Within r²SCAN ΔSCF on r²SCAN+rVV10 geometries, an N atom (in H7N3Ta; bonded to 3 H and Ta) of the adsorbed product of the step N-H* + N-Ta(NH2)4* → (N)2Ta(NH2)3* + NH3 (earlier: TaCl5 binds at N-H and loses Cl as HCl, then NH3 replaces the grafted group's Cl with NH2, releasing HCl (four times)) on (10-10) surface of AlN with one NH2 group bound to each outermost aluminum atom and one hydrogen atom to each outermost nitrogen atom (coverage 1.08 per nm²) (remark: its lab check passed, but had no case like this; one NH2 had gained or lost an atom beforehand, which the equation doesn't show; the product may have lower forms) is found to have a N 1s core-level binding energy (CLBE, from the surface's pre-adsorption vacuum level, aligned to one measured peak) of 405.47 eV, a N 1s chemical shift referenced to the substrate's own N 1s line of 4.60 eV, a N 1s initial-state shift vs. the substrate line of 2.53 eV and a N 1s final-state shift vs. the substrate line of 2.07 eV.

Within r²SCAN on r²SCAN+rVV10 geometries, an N atom (in C8H25N4Ti; bonded to H, 2 C and Ti; donating an H bond to O) of reacted Ti(NMe2)4 (turned into C8H25N4Ti (with H from the slab, on O)) on OH- and NH-covered beta-phase Si3N4(0001) (6.0 and 6.0 per nm², respectively) (coverage 0.67 per nm²) (remark: the surface is metastable, as it has a lower form; other products may be lower) is found to have a ground-state partial charge on N from Bader analysis of -1.20 e, a q_Bader(N) with the core hole (hole charge included) of -1.20 e and an adsorbate's uptake of Bader electrons in response to core ionisation (overstates the charge transfer) of 0.08.

Within HSE06-D3(BJ)//r²SCAN+rVV10, the reaction InCl3(g) → InCl2* + Cl* (dissociative adsorption; the two halves go to neighbouring atoms of two dimers in one row) at whichever two nearby dimer atoms give the lowest path (bare Ge and bare Ge) on clean Ge(001)-2×1 (2.56 nm² cell) (remark: not checked against measurements) is found to have a reactant adsorption energy (negative if bound) of -2.83 eV.

diffusion of Sn along the Σ3 (111) symmetric tilt grain boundary with a [1-10] tilt axis in bcc Mo was studied in DFT-r2SCAN (remark: this method missed its lab check), where its Em(Sn_Mo–V_Mo) along [1-10] equals 1.03 eV, its Em(Sn_Mo–V_Mo) along [11-2] equals 1.03 eV, its energy barrier for Sn interstitial or interstitialcy migration along [1-10] equals 1.93 eV and its energy barrier for Sn interstitial or interstitialcy migration along [11-2] equals 1.93 eV.

Within RPBE//r²SCAN+rVV10, the etch step (*As)(*Br)InBr2 → the surface without it + InBr3(g) (InBr3 leaving; once the site has reacted with 3 Br2) on clean InAs(110) slab (1.57 nm² cell) (remark: not checked against measurements; a lower path may exist; no saddle was found) is found to have a reaction barrier of 0.32 eV.

Within rev-vdW-DF2, AlH2* + CuI* → AlH2I* + Cu* over the Al/Cu-terminated (101) face of theta-CuAl2 is found to have a Cu-I bond length in the transition state (breaking bond) of 3.21 Å, a TS Al···I distance (bond formation) of 2.86 Å, an absolute value of the transition-state imaginary frequency, frozen slab of 31 1/cm, a transition-state net Bader charge of the adsorbate of -1.14 e and a ZPE difference between transition state and initial state of 0.00 eV.

An Ag–In defect pair (AgZn–InZn) in wurtzite ZnO (in its lowest form at each charge) was studied in DFT-r2SCAN (remark: not checked against measurements), where its minimum principal component of the elastic dipole tensor for q = 0 (positive = expansive) equals 12.6 eV, its middle principal value of the elastic dipole tensor Pij at q = 0 (positive = expands the crystal) equals 14.3 eV and its P1 in the 0 charge state (elastic dipole principal values ordered P1 ≥ P2 ≥ P3, positive for dilatation of the crystal) equals 14.3 eV.

Within optB88-vdW//rev-vdW-DF2, HCO* on Ru(10-15) with C5H5 preadsorbed at 1.8 nm⁻² (1.69 nm² cell) (remark: the same calculation in rev-vdW-DF2 missed its lab check on clean surfaces; the clean surface's cell may differ in width) is found to have a change in adsorption energy relative to the clean surface (positive = weaker binding) of 0.07 eV.

the reaction AlH3(N(CH3)3)* → AlH2(N(CH3)3)* + H* on Al-terminated RuAl(100) precovered with 2.5 (EtCp) per nm² (1.61 nm² cell) was studied in optB88-vdW//rev-vdW-DF2 (remark: the same calculation in rev-vdW-DF2 missed its lab check on clean surfaces' barriers; the layer rearranges into a higher form than its reference, and a lower one may exist; the search may have missed a lower arrangement of the layer), where its activation energy from the adsorbed reactant equals 1.36 eV.

a bilayer of MoSiGeN4 (N-Ge-N-Mo-N-Si-N from the bottom) on MoSi2N4 with its upper layer shifted 1/6 of the cell's long diagonal from AbBcBbA AcCbCcA stacking (sites lettered from the bottom, anions in capitals, strained to a common lattice, AbBcBbA BaAcAaB is at 1/3) was studied in r²SCAN+rVV10 (remark: not checked against measurements), where its ΔE vs. AbBcBbA BaAcAaB stacking equals 54.50 meV per unit cell, its interlayer distance between facing atomic planes equals 3.154 Å and its potential step ΔV (upper minus lower vacuum) equals 583.2 mV.

A surface Ir atom (bonded to 9 Ir, and to C of the adsorbate; 0.1 Å above the adsorbate-free surface's top heavy atom; one of 3 alike) beside intact adsorbed dicobalt hexacarbonyl tert-butylacetylene on bare (111)-oriented iridium surface (coverage 0.63 per nm²) was studied in r²SCAN on r²SCAN+rVV10 geometries (remark: partly dissociated, with a bond stretched by over 18%; at best metastable, as a reacted form is lower), where its ground-state partial charge on Ir from Bader analysis equals 0.00 e and its q_Bader(Ir) with the core hole (hole charge included) equals -0.15 e.

A Cl atom (bonded to Si; Cl-Si 2.03 Å) of intact adsorbed Si2Cl6 on pristine GaN (10-10) facet (coverage 1.01 per nm²) was studied in r²SCAN ΔSCF on r²SCAN+rVV10 geometries (remark: not checked against measurements; partly dissociated, with a bond stretched by over 18%; at best metastable, as a reacted form is lower), where its EB(Cl 2p3/2) − EB(Cl 2p3/2, Cl bonded to Si in Si2Cl6 gas) equals -1.16 eV, its Cl 2p3/2 binding-energy shift excluding final-state relaxation, relative to Cl bound to Si in gaseous Si2Cl6 equals 0.06 eV and its Cl 2p3/2 core-level shift minus its initial-state part, relative to Cl bonded to Si in gas-phase Si2Cl6 equals -1.22 eV.

Zn on In's site near the interface of amorphous HfO2 on amorphous In2O3 (3.1 Å into the amorphous In2O3 from interface 1) was studied in DFT-r2SCAN (remark: one site in one model; a metastable level in HSE06; the glass itself may hold the carrier; includes a wider rearrangement of the stack; involves a charge at which the stack's own anions bond to each other; the same calculation in HSE06 missed its lab check), where its (+1/0) charge transition level above the a-In2O3 VBM equals 0.87 eV.

A Se substitutional on O (SeO) in monoclinic ZrO2 (on the O site with 3 Zr neighbours at a mean 2.09 Å, net spin 0 μB at charge +4 and 1 μB at charge +3, in a metastable form at charge +4) was studied in DD-r²SCAN (remark: it has rearranged away from the named sites; one charge is never the lowest (negative U); such values missed their lab check), where its emission bandwidth at 0 K for electron capture by a center of charge +4 equals 0.50 eV.

A Ca substitutional on In (CaIn) in In3AlAs4 [P-43m] (an ordered alloy) was studied in HSE06 + a hydrogenic model with r²SCAN's band mass (remark: spin-orbit coupling matters here, and is left out; not checked against measurements), where its (−1/0) thermodynamic transition level above the valence band edge equals 0.04 eV and its (−1/0) thermodynamic transition level below the conduction band edge equals 0.99 eV.

Within r²SCAN+rVV10, the reaction O-AlEt2* + N2H4 → O-AlEt(NHNH2)* + C2H6 (co-reactant's ligand exchange; following O-H* + AlEt3 → O-AlEt2* + C2H6; the grafted Al is bonded to one O and one OH of the surface) on low-cristobalite SiO2(101) carrying 4.9 single (Q³) SiOH groups per 100 Å² (1.63 nm² cell) is found to have a vacuum-referenced highest occupied level of the reacted slab once any volatile product has desorbed of -5.82 eV, an E_LUMO of the reacted slab vs. vacuum (any gas-phase product removed) of -1.14 eV and a μ_after − μ_before for the surface in this step (per cell, outward component, without any gaseous product) of 0.63 e Å.